First-principles data

r²SCAN+U gives orthorhombic KZnMoF6 in Imma an effective electron mass in the a direction of 0.57 m0, an electron effective mass along c of 0.60 m0 and an electron effective mass along [010] of 0.65 m0.
r²SCAN+U predicts that tetragonal RbMnCl2F in P4/mmm has an in-plane (ab) electron effective mass of 0.38 m0 and an electron effective mass along c of 0.62 m0.
DFT-r2SCAN predicts that monoclinic CaPtF5 in C2/c has an electron effective mass along c of 0.64 m0 and an electron effective mass along [010] of 5.5 m0.
DFT-r2SCAN predicts that monoclinic CaSiF6·2H2O in P2_1/c has an electron effective mass along a direction 10° from the reciprocal axis c* of 0.57 m0, an effective electron mass at 10° to the a direction of 0.59 m0 and an electron effective mass along [010] of 0.61 m0.
DFT-r2SCAN gives monoclinic Li5SiP3 in Cc an electron effective mass along a direction 4° from the reciprocal axis c* of 0.97 m0, an electron effective mass along [010] of 1.3 m0 and an effective electron mass at 4° to the a direction of 3.0 m0.
r²SCAN+U gives tetragonal La2NiO4 in I4/mmm an in-plane (ab) electron effective mass of 0.52 m0 and an electron effective mass along c of 0.79 m0.
DFT-r2SCAN gives Na4Y3NpS8 in R-3m an in-plane (ab) electron effective mass of 0.45 m0 and an electron effective mass along c of 0.76 m0.
r²SCAN+rVV10 gives BaCu2Te2 in Pnma an electron effective mass along [010] of 0.24 m0, an effective electron mass in the a direction of 0.86 m0 and an electron effective mass along c of 2.5 m0.
r²SCAN+U gives orthorhombic CsCeCrO4 in Imma an electron effective mass along [010] of 17 m0.
DFT-r2SCAN predicts that trigonal BaSr2O3 in P-3m1 has an in-plane (ab) electron effective mass of 0.52 m0 and an electron effective mass along c of 0.66 m0.
r²SCAN+rVV10 predicts that triclinic C15H9BF2O3 in P-1 has a me* (8° from [01−1]) of 4.0 m0 and an effective electron mass at 3° to the a direction of 8.0 m0.
DFT-r2SCAN gives monoclinic Li3Ce2ScSe6 in C2/m an electron effective mass along [101] of 0.73 m0, an electron effective mass along [010] of 0.74 m0 and a me* (2° from [10−1]) of 1.1 m0.